We ran r²SCAN ΔSCF on the O atom (of those within 4 Å) whose 1s level changes most at interstitial H (charge -1) in amorphous InGaO_x (In/Ga = 2/1) (remark: not checked against measurements; a learned potential made the glass; without the cell's charged background, about 0.2 eV higher per unit of positive charge; some sites aren't minima in HSE06; some sites include a lasting rearrangement of the glass; most sites probably have a lower form) and found that its average O 1s binding energy of the 6 sites bonded to 3 In and 1 Ga minus the average for O in the defect-free film is -0.13 eV and its ΔEB(O 1s) relative to the O average in the defect-free film (mean of the 4 sites coordinated to 4 In) is -0.35 eV.
We ran RPBE//rev-vdW-DF2 on the elementary step CHCCHC* → CCHC* + CH* on Ir(111) at an O precoverage of 5.8 nm⁻² (slab cell with a surface area of 1.03 nm²) (remark: the barrier may be too high, as the path starts above the reactants' lowest state; the layer rearranges into a higher form than its reference, and a lower one may exist; the clean surface's value is doubtful) and found that its ΔETS relative to the clean surface (gas-phase reference for both) is 1.53 eV.
We ran r2SCAN meta-GGA on Cd_i in dititanium nitride in #136 and found that its local magnetic moment on Cd is 0 μ_B, its relaxation volume is 16.9 Å3, its nearest Cd–Ti separation is 2.40 Å and its nearest Cd–N separation is 2.66 Å.
We ran HSE06 on r²SCAN+rVV10 geometries on antipolar o-HfO2 (Pbca) with 6.25% La cation substitution compensated by 1.56% vacancies on the O sublattice (epitaxially strained to the (111) plane of the polar phase at -3% biaxial strain, in its own lowest-energy orientation, single Hf30La2O63 SQS) (remark: not checked against measurements) and found that its highest occupied electronic level measured from that of the polar Pca2_1 film, with energies lined up at the anions is 0.03 eV and its conduction band edge relative to that of the polar Pca21 film, with levels aligned at the anions is -0.27 eV.
When an O atom (bonded to 1 In, 1 Ga and 2 Zn at 1.98 to 2.15 Å) in amorphous In-Ga-Zn-O (In:Ga:Zn = 2:1:3) (defect-free, melt-quenched sample 3) is calculated with r2SCAN meta-GGA (remark: such values missed their lab check; a learned potential made the glass; the sign means little, as η is near 1), the C_Q (e²qQ/h) of ¹⁷O is 2.44 MHz and the quadrupolar asymmetry parameter ηQ is 0.92.
When the aqueous reaction of H3PO4 with SiF3–N(SiH3)2 (a molecular model of silicon nitride) to cleave the Si–N linkage (no explicit water beyond the model, etchant concentration 1 mol·L⁻¹, associative mechanism) is calculated with LC-ωPBE-D3(BJ)/SMD//B3LYP-D4 (remark: this method missed its lab check; the change with temperature is unreliable; ωB97M-V's Si-N barriers are far below those from measured etch rates), the log10 of the per-bond transition state theory rate in s⁻¹ at 80 °C in 1 M etchant is 6.2 and the log10 of the per-bond transition state theory rate in s⁻¹ at 160 °C in 1 M etchant is 5.7.
When Bi_Zn in wurtzite zinc oxide in #186 (charge +2, spin 1/2, about C3v symmetry, nucleus: Zn with 4 O at 1.92 to 2.05 Å, 2.05 Å from the atom with the most spin, mean of 6 alike) is calculated with PBEsol on HSE06 geometries (remark: another electronic state than HSE06's; not a gapped ground state in this method), the ⁶⁷Zn quadrupolar coupling constant CQ is 17.9 MHz and the N↑ − N↓ in the atom's Voronoi cell is 0.003 electrons.
We ran transition-state theory with Eckart tunneling on PBE0-D3(BJ)//ωB97X-D3(BJ) on the gas-phase formation of WOClF3 and SiCl3F from WOF4 and SiCl4 via ligand exchange (remark: not checked against measurements; part of the path wasn't followed, so the barrier may be higher) and found that its decadic logarithm of the reaction rate constant in cm³ per molecule per second at 100 °C in the high-pressure limit is -25.6, its decadic logarithm of the reaction rate constant in cm³ per molecule per second at 200 °C in the high-pressure limit is -23.3, its decadic logarithm of the reaction rate constant in cm³ per molecule per second at 300 °C in the high-pressure limit is -21.8 and its decadic logarithm of the reaction rate constant in cm³ per molecule per second at 400 °C in the high-pressure limit is -20.7.
We ran transition-state theory on rev-vdW-DF2//r²SCAN+rVV10 on the reaction O-SnCl3* + H2O → O-SnCl2(OH)* + HCl (co-reactant's ligand exchange; following O-H* + SnCl4 → O-SnCl3* + HCl; the grafted Sn is bonded to one O of the surface) on α-cristobalite SiO2(101) at a hydroxyl coverage of 4.9 nm⁻² (one OH per silanol Si) (A_cell = 1.63 nm²) (remark: r2SCAN+rVV10 missed its lab check on barriers; the products lie above the transition state) and found that its log10 of the first-order rate constant in s⁻¹ for barrier crossing from the adsorbed state at 400 °C is 6.5.
We ran r2SCAN meta-GGA on an In atom (bonded to 5 O at 2.09 to 2.23 Å) in amorphous In-Ga-Zn-O (In:Ga:Zn = 5:1:3) (defect-free, melt-quenched sample 6) (remark: such values missed their lab check, which had only other elements; a learned potential made the glass) and found that its C_Q(¹¹⁵In) is 234 MHz and its quadrupolar asymmetry parameter ηQ is 0.70.
When the abstraction by CF3 in the gas phase, Al(CH3CH(CH3)O)(CH3)2 + CF3 → Al(CH3CH(CH2)O)(CH3)2 + CHF3 is calculated with r²SCAN-D4//ωB97X-D3(BJ), the enthalpy of reaction at 298 K is -12.0 kJ/mol.
We ran LAK on r²SCAN geometries on an O atom (bonded to 4 Zn; 3.75 Å from the defect) at interstitial H (charge -1; as a hydroxyl; nearest metals Zn at 2.3 Å, Zn at 2.3 Å, Zn at 2.4 Å, Zn at 2.4 Å and Zn at 2.5 Å) in amorphous GaZnO_x (Ga/Zn = 1/5) (remark: such values missed their lab check; a learned potential made the glass; it may ionize in a larger cell; metals trap two of the electrons, and in HSE06 such forms are almost never as stable as charge +1; includes a lasting rearrangement of the glass; the sign means little, as η is near 1) and found that its C_Q (e²qQ/h) of ¹⁷O is -1.01 MHz.
When the Ruddlesden-Popper phase Ba4Ti3O10 (stress-free, space group Fmm2, the ideal Ruddlesden-Popper cell's axes a ≤ b) is calculated with DFT-LDA (remark: not checked against measurements), the average polar shift of Ti in the a direction is 0.058 Å, the average Ti polar off-centering along b is 0.058 Å and the mean Ti polar displacement along the c axis is 0.000 Å.
We ran transition-state theory on RPBE with PBEsol's prefactor on a Hf monomer on Mo(100) (remark: the same calculation in r2SCAN+rVV10 missed its lab check on barriers; probably depends on the cell's size) and found that its k_hop per path along the easiest direction (T = 25 °C) is 0.00017 s⁻¹, its k_hop per path along the easiest direction (T = 100 °C) is 0.29 s⁻¹, its k_hop per path along the easiest direction (T = 250 °C) is 1400 s⁻¹ and its k_hop per path along the easiest direction (T = 400 °C) is 160000 s⁻¹.
When Hf-doped layered hexagonal Zn0.67Mg0.33O with charge-compensating cation vacancies (Hf on 4.17%, vacancies on 4.17% of cation sites), layers held flat (stress-free, Zn28Mg16Hf2O48 SQS supercell, one configuration) is calculated with r²SCAN+rVV10, the effective coordination number around O is 4.4 and the average bond length lav of O is 2.027 Å.
We ran RPBE at r²SCAN's lattice on a vacancy of O next to interstitial H in wurtzite BeO in P63mc (charge +1, C3v symmetry, local vibrational mode: the highest of 2, 2-fold degenerate) (remark: the H fills the vacancy; may lie within the host's longitudinal optical band) and found that its harmonic frequency is 1145 cm^-1.